{"compound": "Sr2MgPbS4", "space_group": "P2/m", "method": "DFT-PBEsol", "transverse speed of sound in a polycrystal [km/s]": 2.673, "elastic Debye temperature [K]": 305.9}
{"compound": "monoclinic As1 Nb1 P1", "space_group": "C2/m", "method": "N12", "shear modulus (Hill average) [GPa]": 107.4, "Young's modulus (Hill average) [GPa]": 263.8, "Poisson's ratio (Hill average)": 0.228, "longitudinal speed of sound in a polycrystal [km/s]": 6.697, "transverse speed of sound in a polycrystal [km/s]": 3.978, "elastic Debye temperature [K]": 518.2}
{"compound": "rhombohedral Hg5 Se2 Te3", "space_group": "R3m", "method": "DFT-HSE06", "volume [Å³ per atom]": 33.0}
{"compound": "monoclinic Bi1 La1 Na2 S3 Se1", "space_group": "Pm", "method": "optB88-vdW", "energy of mixing from Na2LaBiS4 and Na2LaBiSe4 in the P2/m structure [meV/atom]": 8.940}